Simulation summary

Li5Fe3O8 (F222) | r2SCAN+U | largest site-resolved magnetic moment 3.95 Bohr magnetons | spontaneous magnetization 0.25 T | FM stabilisation energy against the most favourable competing order -13.6 meV per magnetic atom